Simulation summary

RhO(OH) (rhodium oxyhydroxide) [Pmn2$_{1}$, #31] by r²SCAN → optical dielectric constant calculated with r2SCAN 8.99
KAu4In4 [I4/m] by r2SCAN+rVV10 → volume per atom 25.6 Å³ per atom